r2SCAN+SOC predicts that monoclinic CoPd2 (C2/m) has an anisotropy constant K of 0.34 MJ/m³, an E_MAE of 0.087 meV per magnetic atom, a μ₀H_a of 1.1 T, a κ (magnetic hardness) of 0.85 and a theoretical (BH)_max of 118 kJ/m³.

r2SCAN+SOC predicts that orthorhombic ZrCrAl (Imma) has an anisotropy constant K of 0.19 MJ/m³, an E_MAE of 0.063 meV per magnetic atom, a μ₀H_a of 2.2 T, a κ (magnetic hardness) of 2.25 and a theoretical (BH)_max of 9 kJ/m³.

r2SCAN+SOC gives monoclinic MnV2Se4 (C2/m) an anisotropy constant K of 0.096 MJ/m³ and an E_MAE of 0.028 meV per magnetic atom.

r2SCAN+SOC gives YFe2B2C (I4/mmm) an anisotropy constant K of -1.31 MJ/m³ and an E_MAE of -0.28 meV per magnetic atom.